## CaSi on top of a-ZrO₂
r2SCAN with HSE06 band edges results
remark: a learned potential made the glass; doubtful
p-type Schottky barrier: 4.342 eV

## crystalline ZrAlN₂ on top of a-HfO₂, with 7 O/nm² at the interface
r2SCAN with HSE06 band edges results
remark: a learned potential made the glass; doubtful
p-type Schottky barrier: 2.317 eV

## crystalline Zr₃MoN₄ on top of a-HfSiO₄
r2SCAN with HSE06 band edges results
remark: a learned potential made the glass; doubtful
p-type Schottky barrier: 4.752 eV

## 4H-SiC–a-Ga₂Zn₂O₅ interface
r2SCAN with hybrid band edges results
remark: a learned potential made the glass
valence band offset (VBO, barrier for holes): 1.849 eV

## Ta₂Se–1L BiOCl interface
r2SCAN+rVV10 with HSE06 band edges results
remark: this method failed a lab check: a barrier's change between two contacts, against spectra
p-type Schottky barrier: 3.798 eV

## crystalline Pt on amorphous HfO2 with 2 O/nm² between them
r2SCAN with HSE06 band edges results
remark: a learned potential made the glass; doubtful
p-type Schottky barrier: 2.131 eV

## crystalline Pt on amorphous ZrO2 with 7 O/nm² between them
r2SCAN with HSE06 band edges results
remark: a learned potential made the glass; doubtful
p-type Schottky barrier: 1.246 eV

## crystalline Be on amorphous ZrO2
r2SCAN with HSE06 band edges results
remark: a learned potential made the glass; doubtful
p-type Schottky barrier: 3.646 eV